Simulation summary

With r²SCAN+rVV10, we obtain for the reaction P-O + HCl → P-Cl + H-O of one molecule with one P-O bond in phosphosilicate glass (PSG) with P:Si = 1:8 (Si₃₂P₄O₇₄ model) (at one 1.58 Å bond picked for a low product, with the attacked P bonded to 4 O, and the leaving O to 1 P and 1 Si at an angle of 143° to the bond, with the molecule beside it, before it reacts) (remark: the glass is a bond-switching model) a distance from the attacked P to the leaving O of 1.56 Å, a distance from the attacked P to the molecule's Cl of 3.63 Å, a distance from the molecule's Cl to the transferred H of 1.36 Å and a distance from the leaving O to the transferred H of 3.58 Å.